Calculated properties

crystal, space group, case, functional, computed E_g^dir [eV]
ordered BaZr0.5Ti0.5O3, "Fm-3m, No. 225", external pressure of 20 GPa, GW (G₀W₀@PBE), 4.036
ordered In0.5Ga0.5Se0.75Te0.25, -, "atomically thin sheet, biaxially strained in plane by +0.75%", PBEsol, 1.103
Cd2Zn3Se4Te, Imm2, -1.5% biaxial strain in the (001) plane, HSEsol, 1.236
rhombohedral aluminum carbide, "R-3m, No. 166", "(0001) plane strained biaxially by +3%, remaining dimensions unchanged", HSE06, 2.831
ordered Mg0.5Cd0.5Te, "P3m1, No. 156", "(0001) plane strained biaxially by +1.5%, remaining dimensions unchanged", PBE+SOC, 1.163
Mo3S4Se2, -, "atomically thin sheet, biaxially strained in plane by -0.5%", HSE06@PBE, 2.421
B6N5P, R32, -, optB88-vdW, 1.959
Al2PAs, P-4m2, on the lattice of Ga2PAs, RPBE, 1.635